First-principles data

Formula  System  Functional  Remark  ⁹¹Zr anisotropic hyperfine coupling constant b (A∥ = a + 2b) [MHz]
baddeleyite (zirconia)  Ga-F pair (Ga_Zr–F_O), charge -1, spin 1/2, on the O site with 3 Zr at a mean 2.09 Å, about C1 symmetry, nucleus: Zr with 7 O at 2.03 to 2.30 Å, 3.44 Å from the atom with the most spin  PBEsol on HSE06 geometries  this charge is never the stable one; the isotropic part lacks core polarization  0.72